DFT results

[HISS] O vacancy with added N near the amorphous Al₂O₃/amorphous InGa₃Zn₂O₈ interface, in the amorphous InGa₃Zn₂O₈, 2.6 Å away from interface 1 (remark: one site in one model; a metastable level in HSE06; the same calculation in HSE06 missed its lab check): transition level above valence band of amorphous InGa3Zn2O8 (0/-1) = 2.74 eV
[HISS] an O vacancy near the interface of amorphous HfO2 on amorphous InGa3Zn2O8, 0.1 Å into the amorphous HfO2 from interface 2, at a site bonded to 2 Hf + 1 In + 1 Zn (remark: one site in one model; one charge is only metastable; the defect moves or rebonds away from this site; not converged with the cell's size; a lower structure may be missing; the same calculation in HSE06 missed its lab check): transition level above valence band of amorphous InGa3Zn2O8 (+2/+1) = 5.04 eV, transition level above valence band of amorphous InGa3Zn2O8 (+2/0) = 4.14 eV